Computed values

1. monoclinic Mn3Cu2O8 (C2, #5): r2SCAN Curie point 173 K, mean-field critical temperature 254 K, paramagnetic Curie–Weiss temperature -57 K, energy width of the spin-wave spectrum 167 meV, spin wave stiffness D 125 meV Å², exchange constant A 2.7 pJ/m
2. orthorhombic Sn2Ni3CuS8 (Imm2, #44): r2SCAN Curie point 263 K, mean-field critical temperature 392 K, spin wave stiffness D 1500 meV Å², exchange constant A 2.4 pJ/m